According to GGA-PBE, the (0001) surface of ilmenite-type MgGeO3 (R-3) (4.6 Å film) has a VBM depth below vacuum of 5.03 eV.